* Mg2HgCdSe4 in No. 121: r2SCAN+rVV10 volume 27.3 Å³/atom
* Tc2PdPt8 in No. 12: r²SCAN bulk modulus 270 GPa
* AcAs in No. 225, start: HSE06: G0W0@HSE06 with spin-orbit coupling margin of the class by G0W0 0.66 eV, inversion energy by G0W0 (negative if inverted) 0.66 eV
* CuVO3 in C2/c: HSE06 calculated least direct gap 1.96 eV, density 4.31 g/cm³, energy above competing phases 90 meV/atom
* LiScW2O8 in C2/c, carriers: electrons: HSE06 with spin-orbit coupling where it matters, over all directions mean electron effective mass 3.22 m_e
* MgSiAsP in No. 24: HSE06 volume 22.1 Å³/atom
* Sc2GeTe4 in No. 166, temperature: 300: HSE06+D3 lattice thermal conductivity in its best direction at 300 K by the Boltzmann equation in HSE06 4.05 W/(m K), mean lattice thermal conductivity with one isotope of each element at 300 K by the Boltzmann equation in HSE06 3.33 W/(m K), share of the heat-carrying phonons' scattering that is by four-phonon collisions at 300 K by the Boltzmann equation in HSE06 11.9 %, free path beyond which half of the heat is carried at 300 K by the Boltzmann equation in HSE06 22.9 nm, lattice thermal conductivity along a at 300 K by the Boltzmann equation in HSE06 4.05 W/(m K), lattice thermal conductivity along b at 300 K by the Boltzmann equation in HSE06 4.05 W/(m K)
* HgCd2S3 in No. 9: Boltzmann equation in r2SCAN ratio of the best direction's lattice thermal conductivity to the worst's at 300 K by the Boltzmann equation in r2SCAN 1.25, lattice thermal conductivity in its worst direction at 300 K by the Boltzmann equation in r2SCAN 1.05 W/(m K), mean width of the phonons, as a share of their frequency, in r2SCAN at 300 K 3.0 %, mean lattice thermal conductivity at 300 K by the Boltzmann equation in r2SCAN 1.20 W/(m K)
* YZnSn in No. 194: r2SCAN+rVV10 spin polarisation of the current, negative for the minority spin 0.00 %, root-mean-square Fermi velocity 6.31 10⁵ m/s, lowest plasma frequency of any direction 4.10 eV, resistivity times mean free path 16.2 10⁻¹⁶ Ω m², resistivity times mean free path, along the best axis 12.2 10⁻¹⁶ Ω m², resistivity times mean free path, along the worst axis 19.3 10⁻¹⁶ Ω m²
* calcium zinc arsenate hydroxide in No. 19: r²SCAN shear modulus 48 GPa, Young's modulus 122 GPa
* ZrNb2C3 in No. 164: revTPSS volume 11.7 Å³/atom
* Li3Ni4SbO8 in No. 12: r2SCAN+U free path beyond which half of the heat is carried at 300 K by the Boltzmann equation in r2SCAN+U 21.5 nm, share of the heat-carrying phonons' scattering that is by four-phonon collisions in r2SCAN+U at 300 K 22.46 %